Computed values

IrNiCu (space group P3m1) was studied in WC, where its average DOS within approximately ±0.2 eV of the Fermi level equals 1.239 states/eV per atom, its ⟨v_F⟩ equals 2.697 10⁵ m/s, its electron spin polarization in an energy window around E_F equals -13.14 % and its maximum atom-resolved spin moment equals 0.436 μ_B.

InGaPSb (space group Pmn21) was studied in PBEsol, where its average DOS within approximately ±0.2 eV of the Fermi level equals 0.046 states/eV per atom.

Sc2HfRu3Si3 (space group Amm2) was studied in PBEsol, where its average DOS within approximately ±0.2 eV of the Fermi level equals 0.365 states/eV per atom, its shear modulus (VRH average) equals 103.3 GPa, its Hill-averaged Young's modulus equals 261.3 GPa, its Poisson's ratio from the Hill-averaged bulk and shear moduli equals 0.264, its longitudinal wave speed c_L in a polycrystal equals 6.351 km s⁻¹ and its S-wave velocity of the polycrystalline material equals 3.596 km s⁻¹.

Ag2GaAl2 (space group P2/m) was studied in mBEEF, where its average DOS within approximately ±0.2 eV of the Fermi level equals 0.342 states/eV per atom.

Zr2CuH2 (space group I4/mmm) was studied in vdW-DF2, where its average DOS within approximately ±0.2 eV of the Fermi level equals 0.759 states/eV per atom.

Within PBEsol, GaTiO (space group P4/nmm) is found to have an average DOS within approximately ±0.2 eV of the Fermi level of 0.488 states/eV per atom.

Within PBEsol, LiMoOsAl (space group F-43m) is found to have an average DOS within approximately ±0.2 eV of the Fermi level of 0.130 states/eV per atom, a shear modulus (VRH average) of 99.23 GPa, a Hill-averaged Young's modulus of 255.6 GPa, an elastic stiffness constant C11 of 281.5 GPa, an elastic stiffness constant C12 of 160.9 GPa and an elastic stiffness constant C44 of 138.5 GPa.

FeCu2Ga4 (space group I4/mmm) (-1% biaxial strain in the (100) plane) was studied in SG4, where its average DOS within approximately ±0.2 eV of the Fermi level equals 0.476 states/eV per atom, its elastic strain energy equals 2.376 meV per atom and its mean in-plane stress (negative in compression) equals -2.654 GPa.